Calculated properties

C11H8AgN3O3S (P-1) by r2SCAN+rVV10 shifted to the HSE06 gap -> direct absorption onset at α = 1 μm⁻¹ 4.01 eV, computed offset of the absorption onset above the band gap 0.21 eV, direct absorption onset at α = 10 μm⁻¹ 4.97 eV, direct optical absorption coefficient α at λ = 589 nm 0.00 per μm, theoretical maximum power conversion efficiency of a 0.5 μm thick solar cell from direct absorption 0.0 %
Ti5AuSb3 (P63/mcm) by r2SCAN meta-GGA -> real permittivity ε′ at 633 nm -0.24, imaginary part of the dielectric function at 633 nm 15